First-principles data

Compound  System  Functional  Remark  Reaction energy ΔE for taking up the ligand [eV]
a-SiO₂, 1.4 free OH per square nanometre  reaction Si(CF3COO)3* + CF3COOH(g) → Si(CF3COO)4* + H* (on O) at a top Si atom (originally bonded to 4 O), surface unit cell of 1.45 nm²  RPBE//r2SCAN+rVV10  not checked against measurements; a state is an ion pair, not a neutral adsorbed molecule; a state may be metastable; another Si also takes a fifth neighbour, which the equation doesn't show; crowded by its periodic images; one patch of a glass that a learned potential made; the site is in a strained three-membered ring; the surface is metastable, as it has a lower form  -0.27
β-ZrF4(100) with one added ZrF4 unit  reaction ZrBr* + F* + HBr(g) → ZrBr2* + HF(g) at the added Zr atom (originally bonded to 6 F), 1.54 nm² cell  RPBE//r2SCAN+rVV10  not checked against measurements  0.94
HfF4(-111)  reaction Hf* + F* + CH3OH(g) → Hf(OCH3)* + HF(g) at a top Hf atom (originally bonded to 6 F), 1.78 nm² cell  HSE06-D3(BJ)//r2SCAN+rVV10  not checked against measurements  -0.01
α-PdCl₂(110) slab  reaction Pd* + Cl* + H(Me2amd)(g) → Pd(Me2amd)* + HCl(g) (Me2amd = N,N'-dimethylacetamidinate) at a top Pd atom (originally bonded to 4 Cl), surface unit cell of 1.55 nm²  RPBE//r2SCAN+rVV10  not checked against measurements  0.52
clean (1̄11) facet of m-ZrO₂  reaction Zr(OCH3)3* + CH3OH(g) → Zr(OCH3)4* + H* (on O) at a top Zr atom (originally bonded to 6 O), surface unit cell of 1.33 nm²  ωB97M-V//r2SCAN+rVV10  not checked against measurements; a state may be metastable  -0.86
(111) surface of CaF₂  reaction Ca(OCH3)* + F* + CH3OH(g) → Ca(OCH3)2* + HF(g) at a top Ca atom (originally bonded to 7 F), surface unit cell of 1.52 nm²  HSE06-D3(BJ)//r2SCAN+rVV10  not checked against measurements  0.70
(011̄2) face of α-AlF₃ after addition of one AlF₃ formula unit  reaction Al(dmae)* + F* + Hdmae(g) → Al(dmae)2* + HF(g) (dmae = 2-dimethylaminoethoxide) at the added Al atom (originally bonded to 5 F), surface unit cell of 1.92 nm²  HSE06-D3(BJ)//r2SCAN+rVV10  not checked against measurements  -0.51
ScF3(100) at its fivefold site  reaction Sc* + en(g) → Sc(en)* (en = ethylenediamine) at a top Sc atom (originally bonded to 5 F), 1.62 nm² cell  HSE06-D3(BJ)//r2SCAN+rVV10  not checked against measurements; includes a rearrangement of the surface  -2.45
(001) surface of SnF₄  reaction Sn(tfac)3* + F* + Htfac(g) → Sn(tfac)4* + HF(g) (tfac = trifluoroacetylacetonate) at a top Sn atom (originally bonded to 6 F), surface unit cell of 1.65 nm²  r2SCAN+rVV10  not checked against measurements; a state is an ion pair, not a neutral adsorbed molecule; a state may be metastable; crowded by its periodic images  0.15
amorphous ZrF4  reaction ZrI2* + F* + HI(g) → ZrI3* + HF(g) at a top Zr atom (originally bonded to 6 F), 1.39 nm² cell  HSE06-D3(BJ)//r2SCAN+rVV10  not checked against measurements; one site of one small amorphous model  0.94
GaF₃(011̄2) with a single extra GaF₃ formula unit  reaction Ga* + F* + HNMe2(g) → Ga(NMe2)* + HF(g) at the added Ga atom (originally bonded to 6 F), surface unit cell of 2.01 nm²  RPBE//r2SCAN+rVV10  not checked against measurements; a state may be metastable  0.24
clean TiO₂(110) (rutile)  reaction Ti(acnac)* + Hacnac(g) → Ti(acnac)2* + H* (on O) (acnac = 4-iminopent-2-en-2-olate) at a top Ti atom (originally bonded to 5 O), surface unit cell of 1.15 nm²  RPBE//r2SCAN+rVV10  not checked against measurements; a state may be metastable; crowded by its periodic images; sensitive to the slab's thickness  0.47
fluorinated bixbyite Y₂O₃(111) with 3.1 F/nm²  reaction Y* + F* + CH3OH(g) → Y(OCH3)* + HF(g) at a top Y atom (originally bonded to 3 O and 3 F), surface unit cell of 1.94 nm²  ωB97M-V//r2SCAN+rVV10  not checked against measurements  0.51
bare hexagonal La2O3(0001)  reaction La(acnac)2* + Hacnac(g) → La(acnac)3* + H* (on O) (acnac = 4-iminopent-2-en-2-olate) at a top La atom (originally bonded to 6 O), 1.20 nm² cell  HSE06-D3(BJ)//r2SCAN+rVV10  not checked against measurements; a state may be metastable; crowded by its periodic images  -1.53
(0001) surface of fluorinated α-Al₂O₃, 10.2 F atoms/nm²  reaction Al* + F* + Hdmae(g) → Al(dmae)* + HF(g) (dmae = 2-dimethylaminoethoxide) at a top Al atom (originally bonded to 3 F and 3 O), on a reconstructed surface, cell area 1.37 nm²  RPBE//r2SCAN+rVV10  not checked against measurements; the surface has many rebuilt forms, and lower ones may exist  -1.13
clean GeO₂(110) (rutile)  reaction Ge(acac)3* + Hacac(g) → Ge(acac)4* + H* (on O) at a top Ge atom (originally bonded to 5 O), surface unit cell of 1.43 nm²  RPBE//r2SCAN+rVV10  not checked against measurements; crowded by its periodic images; sensitive to the slab's thickness  1.90